First-principles data

According to rev-vdW-DF2, Si$_{2}$ adsorbed on Si-terminated MnP-type RhSi(011) (axes b < a < c) has a q$_{ads}$ (Bader) of 0.74 e, an adsorption-induced work function shift Δφ for a surface area of 1.58 nm² per adsorbate of -0.08 eV and an ω$_{max}$ of the adsorbate (harmonic) of 365 cm^-1.
At the DD-PBE0 on r2SCAN geometries level, a-SiO$_{2}$ (low density) containing one interstitial In atom (charge state +1, E$_{F}$ at midgap, averaged over the lowest-energy site of each cell) (remark: not checked against measurements; the glass is a bond-switching model) shows a solution energy referenced to the isolated In atom of -2.46 eV.
At the r2SCAN+rVV10//rev-vdW-DF2 level, the reaction Ni(CH3CH(CH3)NCHCHNC(CH3)CH3)(iPr-dad)* → Ni(iPr-dad)* + CH3CH(CH3)NCHCHNC(CH3)CH3* on Al/Ni-terminated NiAl(110) (iPr-dad: 1,4-diisopropyl-1,4-diazabutadiene) (remark: the same calculation in rev-vdW-DF2 missed its lab check; the barrier may be far too high, as the path may not begin at the reactant's lowest pose) shows a reaction barrier measured from the adsorbed reactant of 1.00 eV.
According to HSE06 on r2SCAN geometries, a Ga atom (bonded to 4 O; 2.54 Å from the defect) at interstitial H (charge +1; as a hydroxyl; nearest metals Zn at 2.2 Å, Ga at 2.5 Å, In at 2.6 Å, In at 2.9 Å and In at 2.9 Å) in amorphous In-Ga-Zn oxide (In:Ga:Zn = 3:1:2) (remark: such values missed their lab check; a learned potential made the glass) has a C_Q (e²qQ/h) of ⁷¹Ga of 16.8 MHz.
At the rev-vdW-DF2//r2SCAN+rVV10 level, the reaction Mg* + TMEDA(g) → Mg(TMEDA)* (TMEDA = tetramethylethylenediamine) at a top Mg atom (originally bonded to 5 Cl) on MgCl$_{2}$(10$\bar{1}$4) surface (A = 1.56 nm² per surface cell) (remark: not checked against measurements) shows a ligand uptake energy (negative = exothermic) of -1.46 eV.
At the r2SCAN level, Ta adatom on Si-terminated CoSi$_{2}$(111) (fluorite structure), one per surface cell (as-cut d$_{12}$ = 0.77 Å, second layer (Co), 147 Å² surface cell) shows an avg. Co-Ta bond length, deposit–substrate of 2.56 angstrom and an avg. Si-Ta bond length, deposit–substrate of 2.50 angstrom.
At the scalar-relativistic MP2 level, a free pair of neutral chlorine and titanium atoms (energy: CM frame, scattering: classical, potential: repulsive part, state: lowest found) (remark: not checked against measurements; less sure, as one determinant describes the pair poorly) shows a transport cross section at 100 eV of 3.26 Å², a transport cross section at 300 eV of 1.93 Å², a transport cross section at 1000 eV of 0.915 Å² and a transport cross section at 3000 eV of 0.406 Å².
At the optB88-vdW//r2SCAN+rVV10 level, the reaction [C6H5N]H* + Ru(EtCp)2 → [C6H5N]Ru(EtCp)* + EtCpH (Ru(EtCp)2 = bis(ethylcyclopentadienyl)ruthenium) at a full inhibitor layer of aniline (bound by aniline + OH* → C6H6N* + H2O; 3.9 per nm²), less one molecule per cell, on a-Ta$_{2}$O$_{5}$ (4.7 OH/nm²) (slab cell with a surface area of 1.27 nm²) (remark: not checked against measurements; one patch of a glass that a learned potential made; the slab has a lower form) shows an E$_{TS}$ relative to the separated reactants of 1.70 eV, an E(adsorbed products) − E(separated reactants) of 0.81 eV and an energy of the separated products relative to the separated reactants of 1.96 eV.
According to ωB97M-V//ωB97X-D3(BJ), gaseous PtF5 (name: platinum pentafluoride) (remark: not checked against measurements) has a vertical EA of 5.62 eV, an EA_ad of 5.90 eV and a vertical detachment energy of the anion of 6.23 eV.
At the rev-vdW-DF2//r2SCAN+rVV10 level, the reaction SiH3(NSi2H6) → SiH3* + NSi2H6* on bare (100) face of TiN (slab cell with a surface area of 1.16 nm²) (remark: r2SCAN+rVV10 missed its lab check on barriers; from a constrained structure, not a true saddle) shows a surface reaction barrier starting from the adsorbed state of 0.03 eV and an E$_{TS}$ relative to the separated reactants of -1.52 eV.
At the rev-vdW-DF2 level, the reaction Co(iPr-amd)* → Co(CH3CH(CH3)NC(CH3)NC(CH3)CH3)* + H* on Co/Si-terminated CoSi(100) (iPr-amd: N,N'-diisopropylacetamidinate) (remark: the barrier may be too low, as DFT didn't follow the whole path) shows a r(C···H) of the scissile bond in the transition structure of 1.82 angstrom, a modulus of the imaginary harmonic frequency of the transition structure on a rigid slab of 224 cm^-1, a total net Bader charge of the adsorbed species in the TS geometry of -0.33 e and a ZPE correction to E$_{a}$,fwd of -0.20 eV.
According to LAK on r2SCAN geometries, an In atom (neighbours O at 2.07, 2.09, 2.12, 2.17 and 2.28 Å; nearest metal Zn at 3.08 Å; 7.76 Å from the defect) at an O vacancy (charge +1; the missing O was bonded to 2 In, 1 Ga and 1 Zn; nearest metals Ga at 1.9 Å, Zn at 2.4 Å, In at 2.7 Å, In at 2.8 Å and Zn at 3.4 Å) in amorphous InGaZnO$_{4}$ with a low mass density of 4.75 g cm⁻³ (remark: not checked against measurements; a learned potential made the glass; the isotropic part lacks core polarization; this form is never the stable one in HSE06) has a ¹¹⁵In isotropic hyperfine coupling constant of 56.4 MHz, a weakest principal hyperfine coupling to the indium-115 nucleus of 55.6 MHz, an A$_{mid}$(¹¹⁵In) (hyperfine principal value of intermediate magnitude) of 56.2 MHz and an A$_{max}$(¹¹⁵In) (hyperfine principal value of largest magnitude) of 57.5 MHz.
According to LAK on r2SCAN geometries, an In atom (neighbours O at 2.09, 2.14, 2.17, 2.21 and 2.27 Å; nearest metal Ga at 2.97 Å; 2.28 Å from the defect) with the most spin in its sphere at an O vacancy (charge +1; the missing O was bonded to 2 In, 1 Ga and 1 Zn; nearest metals Zn at 2.1 Å, In at 2.2 Å, In at 2.3 Å, Ga at 2.5 Å and In at 3.3 Å) in amorphous In-Ga-Zn oxide (In:Ga:Zn = 1:2:1) (remark: a learned potential made the glass; this form is never the stable one in HSE06) has an integrated s spin density within the atom's PAW sphere of 0.049 electrons, an atomic p spin population (PAW sphere) of 0.052 electrons and a net spin of d character in the atom's projector augmented-wave sphere of 0.013 electrons.
According to ωB97X-D3(BJ), the gas-phase reaction Zr(N(CH3)2)4 + cyclo[NHSiH2NHSiH2] → Zr(NHSiH2NHSiH2N(CH3)2)(N(CH3)2)3 (second reactant: a molecular model of a silazane ring of two Si; surface modeled: silicon nitride) has a length of the reacting Zr–N bond in the first reactant of 2.05 angstrom, a Zr-N Mayer BO (reacting bond, reactant 1) of 0.90 and a first reactant's Hirshfeld charge on zirconium of 0.67 e.
At the ωB97M-V/SMD//B3LYP-D4 level, the third transition state in the aqueous cleavage of the Si-O bond of SiF3-OSi(OH)3 (a cluster model of SiO2) by F⁻ with NH4⁺ (3 further explicit waters, etchant at 1 mol/L, its parts already together, associative path; at this point: 2 H transfers) shows a WBI of the Si–O bond to the leaving group of 0.48, a q$_{IAO}$(central Si) of 1.95 e and an intrinsic atomic orbital (IAO) charge of the departing oxygen of -1.00 e.
According to rev-vdW-DF2, MoOBr$_{4}$ on a tetragonal MoSi$_{2}$(110) surface terminated by both Mo and Si atoms (remark: this method missed its lab check) has an E$_{ads}$ (negative if bound) of -5.56 eV and an energy of formation from Mo(s), HBr(g), H$_{2}$O(g) and H$_{2}$(g) of -6.60 eV.